gaseous MoCl2(NH2) (name: amidodichloromolybdenum) was studied in binary-encounter-Bethe (BEB) theory on Hartree-Fock orbitals with an ωB97M-V threshold (remark: not checked against measurements; Hartree-Fock's electronic state may differ from DFT's), where its ⟨σ_ion v⟩ for Maxwellian electrons at kT_e = 2 eV equals 3e-16 m³/s, its ⟨σ_ion v⟩ for Maxwellian electrons at kT_e = 3 eV equals 2.6e-15 m³/s, its ⟨σ_ion v⟩ for Maxwellian electrons at kT_e = 5 eV equals 1.7e-14 m³/s and its ⟨σ_ion v⟩ for Maxwellian electrons at kT_e = 10 eV equals 9.2e-14 m³/s.

gaseous BEt2Cl (name: chlorodiethylborane) was studied in binary-encounter-Bethe (BEB) theory on Hartree-Fock orbitals with an ωB97M-V threshold (remark: not checked against measurements), where its ⟨σ_ion v⟩ for Maxwellian electrons at kT_e = 2 eV equals 2.2e-16 m³/s, its ⟨σ_ion v⟩ for Maxwellian electrons at kT_e = 3 eV equals 2.2e-15 m³/s, its ⟨σ_ion v⟩ for Maxwellian electrons at kT_e = 5 eV equals 1.7e-14 m³/s and its ⟨σ_ion v⟩ for Maxwellian electrons at kT_e = 10 eV equals 1e-13 m³/s.

Within binary-encounter-Bethe (BEB) theory on Hartree-Fock orbitals with an ωB97M-V threshold, gaseous GaEtCl (name: chloro(ethyl)gallium) (remark: not checked against measurements) is found to have a ⟨σ_ion v⟩ for Maxwellian electrons at kT_e = 2 eV of 4.4e-16 m³/s, a ⟨σ_ion v⟩ for Maxwellian electrons at kT_e = 3 eV of 3e-15 m³/s, a ⟨σ_ion v⟩ for Maxwellian electrons at kT_e = 5 eV of 1.8e-14 m³/s and a ⟨σ_ion v⟩ for Maxwellian electrons at kT_e = 10 eV of 8.6e-14 m³/s.

Within binary-encounter-Bethe (BEB) theory on Hartree-Fock orbitals with an ωB97M-V threshold, gaseous InMe(OMe)2 (name: dimethoxo(methyl)indium) (remark: not checked against measurements) is found to have a ⟨σ_ion v⟩ for Maxwellian electrons at kT_e = 2 eV of 2.8e-16 m³/s, a ⟨σ_ion v⟩ for Maxwellian electrons at kT_e = 3 eV of 2.4e-15 m³/s, a ⟨σ_ion v⟩ for Maxwellian electrons at kT_e = 5 eV of 1.7e-14 m³/s and a ⟨σ_ion v⟩ for Maxwellian electrons at kT_e = 10 eV of 9.4e-14 m³/s.